triclinic ordered Mg<sub>0.25</sub>Cd<sub>0.5</sub>Zn<sub>0.25</sub>Se (P1)
functional: PBE+D3(BJ)
atomic volume: 27.0 Å3/atom

hexagonal CaZrTe<sub>3</sub> (P6<sub>3</sub>/mmc)
functional: PBE
atomic volume: 32.7 Å3/atom